Computed values

Compound & System & Functional & Remark & Result \\
\hline
SiH$_{3}$SiH$_{2}$ on Ni/Si-terminated NiSi(111) with 7.8 preadsorbed Ni atoms/nm² & in-plane cell area 1.16 nm² & rev-vdW-DF2 & an adsorbate has partly split; an adsorbed state may be short-lived & net Bader charge on the adsorbate 0.23 e; work function change on adsorption 0.02 eV; highest harmonic wavenumber of the adsorbate 2137 cm-1 \\
amorphous In-Ga-O with In:Ga = 1:2 & O atom (of those within 4 Å) whose 1s level changes most at interstitial H (charge -1) & LAK ΔSCF on r2SCAN geometries & not checked against measurements; a learned potential made the glass; without the cell's charged background, about 0.2 eV higher per unit of positive charge; some sites include a lasting rearrangement of the glass; most sites probably have a lower form & core-level O 1s binding-energy shift (relative to its element's mean in the defect-free film, mean over 32 sites) -0.34 eV; core-level O 1s binding-energy shift (relative to its element's mean in the defect-free film, lowest of 32 sites) -1.33 eV; core-level O 1s binding-energy shift (relative to its element's mean in the defect-free film, highest of 32 sites) 0.80 eV; core-level O 1s binding-energy shift (relative to its element's mean in the defect-free film, mean over the 3 sites where it's bonded to 3 Ga) 0.20 eV; core-level O 1s binding-energy shift (relative to its element's mean in the defect-free film, mean over the 6 sites where it's bonded to 2 In and 1 Ga) -0.55 eV; core-level O 1s binding-energy shift (relative to its element's mean in the defect-free film, mean over the 4 sites where it's bonded to 2 In and 2 Ga) -0.25 eV \\